Calculated properties

1. Rb2CuSb (Cmcm): r2SCAN+rVV10 calculated band gap 1.48 eV
2. KAlTe2 (I4/mcm): HSE06 calculated band gap 2.43 eV
3. BaHI (P4/nmm): G0W0 with spin-orbit coupling calculated band gap 4.49 eV
4. GeAsSe (Amm2): HSE06 calculated band gap 0.87 eV
5. Ga3Rh (Cmcm): r2SCAN+D4 calculated band gap 0.00 eV
6. Cs3OBr (P63/mmc): HSE06 calculated band gap 3.01 eV
7. AuKS5 (Ibam): G0W0 with spin-orbit coupling calculated band gap 3.03 eV
8. K3TlAl4Te8 (Cc): HSE06 calculated band gap 2.59 eV
9. CuSrSbOSe2 (P21/m): HSE06 calculated band gap 1.90 eV
10. LiBa2Cd2As3 (P63/mmc): HSE06 calculated band gap 1.04 eV
11. hexagonal GSST (Ge2Sb2TeSe4): G0W0 with spin-orbit coupling calculated band gap 0.63 eV
12. PtPdSeBr2 (Imm2): HSE06 calculated band gap 1.64 eV
13. KTl2GaF6 (Fm-3m): HSE06 calculated band gap 5.89 eV
14. BaC2O2N2 (R-3c): HSE06 calculated band gap 6.00 eV
15. BaSiB2O6 (P1): HSE06 calculated band gap 7.60 eV
16. Na2C2 (I41/acd): HSE06 calculated band gap 4.68 eV
17. Ac2O2Te (I4/mmm): HSE06 calculated band gap 2.94 eV
18. Mg5SrAs4 (P2/m): HSE06 calculated band gap 1.60 eV
19. RbNbO2Cl2 (P21/m): HSE06 calculated band gap 3.61 eV
20. ZnLi2GeS4 (Pmn21): HSE06 calculated band gap 3.43 eV [observed: ZnLi2GeS4 (α, orthorhombic): band gap 4.07 eV]
21. CoMgSi (P4/nmm): r2SCAN calculated band gap 0.00 eV
22. Pb4MgIn2O8 (P-1): HSE06 calculated band gap 1.77 eV
23. NaAsTe2 (Cc): HSE06 calculated band gap 1.03 eV
24. tetragonal TiBaO3 (P4mm): HSE06 calculated band gap 3.37 eV [observed: band gap 3.3 eV (tetragonal)]